Simulation summary

We ran PBE+U on a freestanding sheet of InF2 and found that its E_vac − EF is 4.72 eV.

When a freestanding sheet of zirconium(IV) telluride (εxx = +1%, other strain components zero, x ∥ shortest lattice vector) is calculated with GGA-PBEsol, the E_vac − EF is 4.93 eV.

We ran BLYP on a freestanding sheet of GaAgSSe (lattice fixed to that of InGaSSe) (remark: doubtful) and found that its E_vac − EF is 4.82 eV.

When a freestanding sheet of ZrSnS2Te2 is calculated with GGA-PBE (remark: doubtful), the E_vac − EF is 5.03 eV.

When a freestanding sheet of Bi2TeI2 is calculated with PBE+D3, the E_vac − EF is 4.48 eV.

When a sheet of TaMoO4 (-0.75% biaxial strain in its plane) is calculated with LDA+U, the E_vac − EF is 7.73 eV.

When a freestanding sheet of Ta2PdSe5 is calculated with GGA-PBEsol (remark: doubtful), the E_vac − EF is 5.04 eV.

We ran LDA on a freestanding sheet of titanium(III) oxide chloride (-2.4% in-plane biaxial strain) and found that its E_vac − EF is 5.28 eV.

When a sheet of TaMoS2Se2 is calculated with LDA, the E_vac − EF is 6.03 eV.

When a sheet of V2MoReS8 (+4.5% uniaxial strain in its plane, at right angles to a shortest lattice vector) is calculated with r²SCAN, the E_vac − EF is 5.91 eV.

When a freestanding sheet of copper monoxide (lattice fixed to that of SnO) is calculated with r²SCAN, the E_vac − EF is 4.91 eV.

We ran GGA-PBEsol on a sheet of CoTiO2Br2 (remark: doubtful) and found that its E_vac − EF is 5.73 eV.